HSE gives a (100) film of Ti2PtNi2 (about 10 Å thick (on the ordered crystal's own axes), with Co for the outermost Ni) a DOS near E_F (about ±0.2 eV) of 0.630 states/eV per atom.